Computed values

HSE06 hybrid DFT run on (101) ZnGa2SiAs4 surface (space group I-42m, No. 121), terminated by half a plane of Zn, with As beneath, from the bulk band edges finished: valence band maximum below the vacuum level = 5.15 eV
r²SCAN+rVV10 with HSE06 band edges run on AgVO3·H2O (space group Pnma, No. 62), substitutional N impurity at the O site, 4c site (0.12, 0.25, 0.95), most favorable growth conditions for this defect finished: defect formation energy at mid-gap = 3.43 eV